formula; space group; case; functional; result
YAsP4; No. 11; -; r2SCAN; "Y root mean square displacement (1D RMSD) at 0 K 0.039 Å; As root mean square displacement (1D RMSD) at 0 K 0.042 Å; P root mean square displacement (1D RMSD) at 0 K 0.049 Å"
In2AlAs3; No. 119; conduction electrons; HSE06+SOC; "S (600 K, doping 1e+18 cm⁻³) -252 μV/K; S (600 K, doping 1e+19 cm⁻³) -98 μV/K"
MgInGaSe4; No. 82; -; r2SCAN and r2SCAN+rVV10; highest polar longitudinal optical phonon frequency 312 cm-1
LaCuMg2S4; No. 63; conduction electrons; HSE06+SOC; "maximum S²σ/τ at 300 K 2.6 ×10¹⁰ W/(m K² s); maximum S²σ/τ at 600 K 7.5 ×10¹⁰ W/(m K² s); maximum S²σ/τ at 900 K 14 ×10¹⁰ W/(m K² s)"